First-principles data

formula & space group & functional & volume [Å³/atom] \\
\hline
Ga4In3AlAs8 & R3m & PBEsol & 24.8 \\